| Crystal | System | Theory | Remark | ²⁷Al Fermi contact coupling A_iso [MHz] | b(²⁷Al) = (A_∥ − A_iso)/2 [MHz] |
|---|---|---|---|---|---|
| AlN | H in an interstitial position paired with a Ti-for-Al substitution, charge +1, spin 1/2, about Cs symmetry, nucleus: Al with 4 N at 1.88 to 1.90 Å, 3.21 Å from the atom with the most spin | HSE06 | this charge is never the stable one; the isotropic part lacks core polarization | 16.0 | 1.28 |
| α-Al2O3 | Ni in an interstitial position, charge +3, spin 1/2, about Ci symmetry, nucleus: Al with 6 O at 1.80 to 2.12 Å, 2.85 Å from the atom with the most spin, mean of 2 alike | DD-PBE0 on HSE06 geometries | the isotropic part lacks core polarization | -3.11 | 0.75 |